Formula; Method; Remark; Dissociation energy at 0 K [eV]
gas-phase fragmentation reaction [Ru(CO)4]⁺ → [CO]⁺ + Ru(CO)3; ωB97M-V//ωB97X-D3(BJ); not checked against measurements; 8.69
elimination of a neutral Zr atom from gaseous Zr(OH)⁻ to form OH⁻; ωB97M-V//ωB97X-D3(BJ); "not checked against measurements; an atom's spin-orbit lowering may be too small"; 3.92